{"formula": "3C polytype of SiC containing 10^20.2 Al dopant atoms/cm³ after growth at 1600 °C with anion share 1", "xc": "VASP (PBEsol)", "log10 of the holes per cm³": 20.20, "log10 of the compensating charge per cm³": 16.26, "supersaturation [eV]": 0.0731}
{"formula": "crystal of BAs with beryllium doping of 10^19.2 per cm³, thermally annealed at 575 °C following 825 °C growth at anion share 1 under hydrogen at 10^0 bar", "xc": "VASP (PBEsol)", "log10 of the holes per cm³": 19.20, "acceptor level [eV]": 0.0454, "supersaturation [eV]": -0.231}
{"formula": "B-doped diamond (C) with a dopant concentration of 10^20.35 cm⁻³, annealed at 700 °C after growth at 1700 °C and a hydrogen pressure of 10^−1 bar", "xc": "Our DFT code (r2SCAN)", "remark": "hydrogen from H2 or its compound with the anion, whichever gives it the lower chemical potential", "log10 of the holes per cm³": 20.35, "log10 of the solubility per cm³": 20.28, "supersaturation [eV]": 0.0559}
{"formula": "10^18 cm⁻³ P-doped ZnTe from growth at 1000 °C and anion share 0", "xc": "VASP (PBEsol with hybrid band edges)", "log10 of the holes per cm³": 17.86, "acceptor level [eV]": 0.0447, "log10 of the solubility per cm³": 19.54, "supersaturation [eV]": -0.752}
{"formula": "crystal of GaAs with zinc doping of 10^19.25 per cm³, thermally annealed at 475 °C following 875 °C growth at anion share 0.5 under hydrogen at 10^−1 bar", "xc": "HSE (33% exact exchange) defect energies in mass action", "log10 of the holes per cm³": 19.25, "log10 of the compensating charge per cm³": 14.57}
{"formula": "In-doped GeSi (25% Si, [In] = 10^19.45 cm⁻³) grown at 425 °C", "xc": "Our DFT code (r2SCAN)", "log10 of the holes per cm³": 19.45, "acceptor level [eV]": 0.0328}
{"formula": "GaSe, doped with 10^17.2 cm⁻³ Cd, grown at 900 °C with anion share 0.75 and 10^−2.5 bar of hydrogen", "xc": "VASP (PBEsol)", "log10 of the holes per cm³": 5.658, "log10 of the compensating charge per cm³": 17.48, "supersaturation [eV]": -0.434}
{"formula": "SnS, doped with 10^17 cm⁻³ Na, grown at 295 °C with anion share 1", "xc": "VASP (PBEsol)", "log10 of the holes per cm³": 18.92, "acceptor level [eV]": 0.00140, "log10 of the solubility per cm³": 20.08, "supersaturation [eV]": -0.518}
{"formula": "10^18.5 cm⁻³ Li-doped CuI from growth at 350 °C and anion share 0.75", "xc": "VASP (PBEsol with hybrid band edges)", "log10 of the holes per cm³": 19.14, "log10 of the solubility per cm³": 21.44, "supersaturation [eV]": -0.363}
{"formula": "InAs–GaAs mixed crystal with 47% GaAs and Zn impurities at a density of 10^17.98 cm⁻³ (growth conditions: 720 °C, anion share 0.58)", "xc": "VASP (PBEsol with hybrid band edges)", "log10 of the holes per cm³": 17.92, "acceptor level [eV]": 0.0190, "log10 of the compensating charge per cm³": 14.98, "log10 of the solubility per cm³": 20.16, "supersaturation [eV]": -0.722}
{"formula": "10^20 cm⁻³ Ta-doped WS₂ from growth at 900 °C and anion share 0.6", "xc": "HSE06 defect energies with mass action", "log10 of the holes per cm³": 18.91, "supersaturation [eV]": -0.529}
{"formula": "10^19.58 cm⁻³ Li-doped SnSe from growth at 520 °C and anion share 1", "xc": "Our DFT code (r2SCAN)", "log10 of the holes per cm³": 20.09, "acceptor level [eV]": 0.000865, "log10 of the compensating charge per cm³": 14.11, "supersaturation [eV]": -0.116}
{"formula": "crystal of WSe₂ with niobium doping of 10^20.5 per cm³, thermally annealed at 475 °C following 1100 °C growth at anion share 0.62 under hydrogen at 10^−1.5 bar", "xc": "VASP (PBEsol)", "log10 of the holes per cm³": 20.50, "acceptor level [eV]": 0.0789, "log10 of the solubility per cm³": 21.23, "supersaturation [eV]": -0.505}
{"formula": "10^18.83 cm⁻³ Be-doped GaSb from growth at 400 °C and anion share 0.6", "xc": "VASP (PBEsol with hybrid band edges)", "log10 of the holes per cm³": 18.83, "acceptor level [eV]": 0.0101, "log10 of the compensating charge per cm³": 13.19, "supersaturation [eV]": -0.152}
{"formula": "Si grown at 1200 °C and doped with Ga to 10^20.07 cm⁻³", "xc": "VASP (PBEsol)", "log10 of the holes per cm³": 20.07, "log10 of the solubility per cm³": 20.35, "supersaturation [eV]": -0.113}
{"formula": "10^17.7 cm⁻³ Li-doped ZnSe from growth at 1000 °C and anion share 1", "xc": "Our DFT code (r2SCAN)", "log10 of the holes per cm³": 18.13, "log10 of the compensating charge per cm³": 15.32, "supersaturation [eV]": -1.12}
{"formula": "crystal of GaAs with beryllium doping of 10^20.7 per cm³, thermally annealed at 550 °C following 720 °C growth at anion share 0.53 under hydrogen at 10^−1 bar", "xc": "VASP (PBEsol)", "log10 of the holes per cm³": 20.70, "acceptor level [eV]": 0.0202}
{"formula": "MoS2 with 20% WS2, doped with 10^17.5 cm⁻³ Ta, grown at 1025 °C with anion share 0.7", "xc": "VASP (PBEsol)", "log10 of the holes per cm³": 17.24, "supersaturation [eV]": -1.57}
{"formula": "GaAs with C doping at a level of 10^17.3 cm⁻³ (growth conditions: 600 °C, anion share 0)", "xc": "VASP (PBEsol with hybrid band edges)", "log10 of the holes per cm³": 17.27, "acceptor level [eV]": 0.0205, "supersaturation [eV]": 0.946}
{"formula": "CuI–CuBr mixed crystal with 30% CuBr and Zn impurities at a density of 10^19.5 cm⁻³ (growth conditions: 350 °C, anion share 0.6)", "xc": "VASP (PBEsol with hybrid band edges)", "log10 of the holes per cm³": 18.32, "acceptor level [eV]": 0.176}
{"formula": "4H-SiC:Al ([Al] = 10^17.9 cm⁻³, growth temperature 2100 °C, anion share 1)", "xc": "VASP (PBEsol with hybrid band edges)", "log10 of the holes per cm³": 15.80, "log10 of the compensating charge per cm³": 14.71, "supersaturation [eV]": -1.69}
{"formula": "magnesium-doped CuAlO₂ with a dopant concentration of 10^20.1 cm⁻³, annealed at 500 °C after growth at 650 °C, an anion share of 1, a copper share of 0.5 and a hydrogen partial pressure of 10^−2 bar", "xc": "HSE06 defect energies in mass-action equilibrium", "remark": "hydrogen from H2 or its compound with the anion, whichever gives it the lower chemical potential", "log10 of the holes per cm³": 17.28, "log10 of the solubility per cm³": 18.35, "supersaturation [eV]": 0.467}
{"formula": "zinc-doped AlSb containing 4 mol% GaSb, with a dopant concentration of 10^18.35 cm⁻³, after growth in 10^−3 bar of hydrogen at 450 °C and anion share 0.5 followed by annealing at 350 °C", "xc": "VASP (PBEsol)", "log10 of the holes per cm³": 18.30, "acceptor level [eV]": 0.0295, "supersaturation [eV]": -0.499}
{"formula": "crystal of GaP with magnesium doping of 10^17 per cm³, thermally annealed at 550 °C following 720 °C growth at anion share 0.9 under hydrogen at 10^−1 bar", "xc": "VASP (PBEsol with hybrid band edges)", "log10 of the holes per cm³": 16.92, "log10 of the compensating charge per cm³": 16.11, "supersaturation [eV]": 0.0690}